Calculated properties

Formula & Case & Theory & Remark & Electric quadrupole coupling constant C_Q of the O-17 nucleus [MHz] & Electric field gradient asymmetry parameter \\
\hline
amorphous InGaZnO4 & O atom (bonded to 2 In and 2 Zn; 3.02 Å from the defect) at an O vacancy holding two H (charge +2; as one H on metal and a hydroxyl; the missing O was bonded to 1 In, 1 Ga and 1 Zn; nearest metals Zn at 1.9 Å, Ga at 2.0 Å, In at 2.5 Å, Ga at 2.7 Å and Ga at 3.1 Å) & r²SCAN & such values missed their lab check; a learned potential made the glass; the sign means little, as η is near 1 & -2.07 & 0.92 \\